Simulation summary

r2SCAN run on Rb3FeS3 [Cmce] finished: elongation of the Wulff shape = 1.52, flatness of the minimum-surface-energy crystal shape = 1.043, fraction of the Wulff shape covered by the predominant {hkl} family = 35 %, mean specific surface energy of the Wulff polyhedron = 0.22 J/m^2, energy of formation of a 5 nm nanocrystal = -1.125 eV/atom, sphericity (Wulff construction) = 0.85